[r2SCAN] chlorine substituted for aluminum at the coincidence-site-lattice (CSL) interface of Al₃Sc(111) and Ti(0001), one solute atom per 0.87 nm², matched at 1:4 surface cells, rotated by 0°, Ti strained by -1.6% and -1.6% (remark: this method missed its lab check; an idealized interface, with no sites tried inside the Ti; the conductor would break within itself first): free-surface minus interface segregation energy per solute atom (Rice-Wang, negative = embrittling), with the solute on the Ti fracture surface = -2.76 eV, work of separation with solute minus that without, per area (solute on the Ti side of the fracture) = -0.51 J/m^2
[RPBE] W substituting for Si at the (110) twin boundary in MnP-type NiSi, one solute atom per 0.68 nm² (remark: not checked against measurements; the fracture surfaces are metastable): Rice-Wang change in work of separation per solute atom, solute at its most stable site on either fracture surface (negative if embrittling) = -0.09 eV